Simulation summary

* KRbHfCl6 in F-43m: r²SCAN (remark: doubtful: the cell and its end members may not have kept one structure) ΔE_mix vs. Fm-3m Rb2HfCl6 and Fm-3m K2HfCl6 0.753 meV atom⁻¹